First-principles data

Formula & Case & Functional & Remark & Result \\
\hline
HF$_2$⁻ attack on a GeH$_2$(SiH$_3$)-SiH$_3$ cluster representing SiGe with Ge–Si bond rupture in aqueous medium & no extra explicit H2O, [etchant] = 1 M, direct route, no adduct & ωB97M-V/SMD//B3LYP-D4 & this method missed its lab check; with so few waters the barrier may be far off; ωB97M-V's barriers for Ge and SiGe are far above those from measured etch rates & Gibbs energy barrier at 25 °C (largest rise from the reactants or any minimum reached first) 139.0 kJ/mol; log10 of the Eyring rate per bond in s⁻¹ (25 °C, 1 mol/L of etchant) -11.6; log10 of the second-order Eyring rate constant per bond in L mol⁻¹ s⁻¹ (25 °C, dilute limit) -11.6 \\
wet-etch step in which HF and H$_3$O⁺ in water jointly break the Sc-O bond of the Sc$_2$O$_3$ cluster model Sc(OH)F(H$_2$O)-OSc(OH)$_2$(H$_2$O) & 3 additional explicit water molecules, 1 M pre-associated etchant, alternative to the lowest pathway found, incoming group binds to the metal first & ωB97M-V/C-PCM//B3LYP-D4 & this method missed its lab check; the metal has fewer neighbors than in many solids, so may react far more easily than its film; the metal may hold too few waters; ωB97M-V's barriers on metals are below measured ones; forms with a further bridge, which can be much lower, were left out & Gibbs energy barrier at 25 °C (largest rise from the reactants or any minimum reached first) 68.1 kJ/mol \\
the aqueous cleavage of the Si-Si bond of SiH2-SiH2 in the ring SiH2(SiH2)5 (a cluster model of amorphous silicon) by HF2⁻ & 3 further explicit waters, etchant at 1 mol/L, an alternative to the lowest path found, associative path & ωB97M-V/C-PCM//B3LYP-D4 & this method missed its lab check & Gibbs energy barrier at 25 °C (largest rise from the reactants or any minimum reached first) 109.3 kJ/mol \\
reaction in which peracetic acid oxidizes the Ge–Sn bond of the GeSn model cluster Ge(OH)$_3$–SnH$_3$ in water & 3 additional explicit water molecules, 1 M etchant, stepwise oxidation, alternative to the lowest pathway found & r²SCAN-D4/SMD//B3LYP-D4 & this method missed its lab check & Gibbs energy barrier at 25 °C (largest rise from the reactants or any minimum reached first) 81.4 kJ/mol \\
cleavage of the Si–Si bond in the Si cluster model Si(SiH$_3$)(OH)$_2$-SiH$_3$ by aqueous HF$_2$⁻ & cluster-continuum, 1 added explicit waters, etchant at 1 M, addition–elimination via an adduct & DLPNO-CCSD(T)/CBS//B3LYP-D4 plus ωB97M-V/SMD solvation & this method missed its lab check; with so few waters the barrier may be far off & Gibbs energy barrier at 25 °C (largest rise from the reactants or any minimum reached first) 57.2 kJ/mol; log10 of the Eyring rate per bond in s⁻¹ (25 °C, 1 mol/L of etchant) 2.8 \\
Si-N bond breaking by aqueous N(CH$_3$)$_4$⁺/OH⁻ etchant in the Si nitride model cluster Si(NHSiH$_3$)F$_2$-NHSiH$_3$ & with 3 extra waters treated explicitly, 1 mol L⁻¹ preassembled etchant, via an associative path other than the lowest path identified & r²SCAN-D4/SMD//B3LYP-D4 & this method missed its lab check; the vibrations don't confirm a saddle; ωB97M-V's Si-N barriers are far below those from measured etch rates & Gibbs energy barrier at 25 °C (largest rise from the reactants or any minimum reached first) 42.6 kJ/mol \\
HF/H$_3$O⁺-driven Si-O bond-breaking step of SiF$_2$-O within the strained SiO$_2$ model ring SiF$_2$O(SiH$_2$O), in water & with 3 extra waters treated explicitly, 1 mol L⁻¹ preassembled etchant, via an associative path other than the lowest path identified & r²SCAN-D4/SMD//B3LYP-D4 & this method missed its lab check; rough, as a constrained structure stands in for a saddle & Gibbs energy barrier at 25 °C (largest rise from the reactants or any minimum reached first) 33.7 kJ/mol \\
OH⁻ attack on a Ge(OGeH$_3$)$_2$(OH)-OGeH$_3$ cluster representing GeO$_2$ with Ge–O bond rupture in aqueous medium & 1 M etchant, 3 more waters treated explicitly, associative channel & ωB97M-V/C-PCM//B3LYP-D4 & this method missed its lab check & Gibbs energy barrier at 25 °C (largest rise from the reactants or any minimum reached first) 35.4 kJ/mol; log10 of the Eyring rate per bond in s⁻¹ (25 °C, 1 mol/L of etchant) 6.6 \\
HF$_2$⁻ attack on an YCl$_2$(H$_2$O)-OY(OH)$_2$(H$_2$O) cluster representing Y$_2$O$_3$ with Y–O bond rupture in aqueous medium & 3 addl. explicit H2O, 1 M etchant, alt. path (not lowest found), ligand association at the metal first & LC-ωPBE-D3(BJ)/SMD//B3LYP-D4 & this method missed its lab check; the metal has fewer neighbors than in many solids, so may react far more easily than its film; the metal may hold too few waters; ωB97M-V's barriers on metals are below measured ones; forms with a further bridge, which can be much lower, were left out & Gibbs energy barrier at 25 °C (largest rise from the reactants or any minimum reached first) 55.6 kJ/mol \\
OH⁻-induced Ge-H bond rupture in the GeH(SiH$_3$)$_2$-H cluster of SiGe, with N(CH$_3$)$_4$⁺, in water & 3 extra explicit H2O, [preassociated etchant] = 1 M, direct route, no adduct & ωB97M-V/C-PCM//B3LYP-D4 & this method missed its lab check; rough, as its top isn't a saddle; ωB97M-V's barriers for Ge and SiGe are far above those from measured etch rates & Gibbs energy barrier at 25 °C (largest rise from the reactants or any minimum reached first) 128.0 kJ/mol; log10 of the Eyring rate per bond in s⁻¹ (25 °C, 1 mol/L of preassociated etchant) -9.6 \\
Si–N bond cleavage in water of the SiON model cluster Si(OSiH$_3$)(NH$_2$)$_2$–NHSiH$_3$ by HF$_2$⁻ accompanied by NH$_4$⁺ & with 3 extra waters treated explicitly, 1 mol L⁻¹ preassembled etchant, via an associative path other than the lowest path identified & PBE0-D3(BJ)/SMD//B3LYP-D4 & this method missed its lab check; ωB97M-V's Si-N barriers are far below those from measured etch rates & Gibbs energy barrier at 25 °C (largest rise from the reactants or any minimum reached first) 67.7 kJ/mol \\
aqueous Hf(OH)$_3$-OHf(OH)$_3$ + H$_3$PO$_4$ reaction (Hf–O cleavage, HfO$_2$ cluster model) & 4 additional explicit waters, etchant concentration 1 mol/L, via initial coordination of the entering group to the metal & ωB97M-V/C-PCM//B3LYP-D4 & this method missed its lab check; the metal has fewer neighbors than in many solids, so may react far more easily than its film; the metal may hold too few waters; ωB97M-V's barriers on metals are below measured ones; forms with a further bridge, which can be much lower, were left out & Gibbs energy barrier at 25 °C (largest rise from the reactants or any minimum reached first) 59.6 kJ/mol; log10 of the Eyring rate per bond in s⁻¹ (25 °C, 1 mol/L of etchant) 2.4 \\
aqueous oxidation of the Si-Sb bond of SiH2(OH)-SbH2 (a cluster model of antimony-doped silicon) by H2O2 with HF & cluster + 3 explicit waters, 1 mol dm⁻³ etchant as a preassociated complex, competing non-lowest path, multistep oxidation & LC-ωPBE-D3(BJ)/SMD//B3LYP-D4 & this method missed its lab check & Gibbs energy barrier at 25 °C (largest rise from the reactants or any minimum reached first) 119.2 kJ/mol \\
hydrolysis of the Si–N bond in the silicon nitride cluster model Si(OH)$_3$-NHSiH$_3$ by water in aqueous solution & no extra explicit H2O, [etchant] = 1 M, direct route, no adduct & ωB97M-V/C-PCM//B3LYP-D4 & this method missed its lab check; ωB97M-V's Si-N barriers are far below those from measured etch rates & Gibbs energy barrier at 25 °C (largest rise from the reactants or any minimum reached first) 139.7 kJ/mol; log10 of the Eyring rate per bond in s⁻¹ (25 °C, in pure water) -11.7 \\
Si–Si bond breaking in SiF$_3$–SiF$_3$ by the F⁻ ion in aqueous medium, a molecular cluster model of silicon & 1 M etchant, 3 more waters treated explicitly, associative channel & PBE0-D3(BJ)/SMD//B3LYP-D4 & this method missed its lab check & Gibbs energy barrier at 25 °C (largest rise from the reactants or any minimum reached first) 52.6 kJ/mol; log10 of the Eyring rate per bond in s⁻¹ (25 °C, 1 mol/L of etchant) 3.6 \\
aqueous oxidation of the Si-Si bond of Si(OH)3-SiH2CH3 (a cluster model of carbon-doped silicon) by peracetic acid & explicit solvation by 3 extra waters, 1 molar etchant, oxidation in more than one elementary step & ωB97M-V/C-PCM//B3LYP-D4 & this method missed its lab check & Gibbs energy barrier at 25 °C (largest rise from the reactants or any minimum reached first) 78.5 kJ/mol; log10 of the Eyring rate per bond in s⁻¹ (25 °C, 1 mol/L of etchant) -1.0 \\